| compound | case | functional | remark | pKa at 25 °C |
|---|---|---|---|---|
| equilibrium between [GeF(H2O)2]⁺ + H2O and [GeF(OH)(H2O)2] + H⁺ in water | - | ωB97M-V/C-PCM//B3LYP-D4 with no outer waters and a literature proton hydration energy | the same calculation in ωB97M-V/SMD missed its lab check | -7.8 |
| [Ba(C2H6O7P2)(H2O)7] = [Ba(C2H5O7P2)(H2O)6]⁻ + H2O + H⁺ in water | ligand, in any protonation state: 1-hydroxyethane-1,1-diphosphonate | r²SCAN-D4/SMD//B3LYP-D4 with no outer waters and a literature proton hydration energy | the same calculation in ωB97M-V/SMD missed its lab check; the method's mean absolute error on like measurements is 4.0 log units | 9.0 |
| reaction [Au(C2O4)(H2O)]⁻(aq) ⇌ [Au(C2O4)(OH)]²⁻(aq) + H⁺(aq) | ligand, in any protonation state: oxalate | PBE0-D3(BJ)/SMD//B3LYP-D4 with no outer waters and a literature proton hydration energy | the same calculation in ωB97M-V/SMD missed its lab check; the method's mean absolute error on like measurements is 4.1 log units | 6.2 |
| aqueous equilibrium [Cd(C6H6O7)(H2O)3] + 2 H2O ⇌ [Cd(C6H5O7)(H2O)5]⁻ + H⁺ | ligand, in any protonation state: citrate | PBE0-D3(BJ)/SMD//B3LYP-D4 with 12 explicit outer waters | the same calculation in ωB97M-V/SMD missed its lab check; the method's mean absolute error on like measurements is 2.2 log units | 4.6 |
| dissociation step [Ce(C2H6O7P2)(H2O)6]⁺ = [Ce(C2H5O7P2)(H2O)6] + H⁺ (aqueous) | ligand, in any protonation state: 1-hydroxyethane-1,1-diphosphonate | r²SCAN-D4/SMD//B3LYP-D4 with no outer waters and a literature proton hydration energy | the same calculation in ωB97M-V/SMD missed its lab check; the method's mean absolute error on like measurements is 4.0 log units; Ce's f orbital was held fixed, which can move it by several kJ/mol | 2.4 |
| reaction [Mn(C3H2O4)(H2O)4] + H2O ⇌ [Mn(C3H2O4)(OH)(H2O)4]⁻ + H⁺ in aqueous solution | ligand, in any protonation state: malonate | PBE0-D3(BJ)/SMD//B3LYP-D4 with 12 explicit outer waters | the same calculation in ωB97M-V/SMD missed its lab check; the method's mean absolute error on like measurements is 2.2 log units | 10.4 |
| formation of the [La(C2H4O7P2)(H2O)5]⁻ anion by H⁺ release from aqueous [La(C2H5O7P2)(H2O)5] | ligand, in any protonation state: 1-hydroxyethane-1,1-diphosphonate | PBE0-D3(BJ)/SMD//B3LYP-D4 with no outer waters and a literature proton hydration energy | the same calculation in ωB97M-V/SMD missed its lab check; the method's mean absolute error on like measurements is 4.1 log units | 11.9 |
| the aqueous equilibrium [Ni(C10H12N2O8)(H2O)]²⁻ ⇌ [Ni(C10H12N2O8)(OH)]³⁻ + H⁺ | ligand, in any protonation state: ethylenediaminetetraacetate | r²SCAN-D4/SMD//B3LYP-D4 with no outer waters and a literature proton hydration energy | the same calculation in ωB97M-V/SMD missed its lab check; the method's mean absolute error on like measurements is 4.0 log units; a species may have a lower form | 19.5 |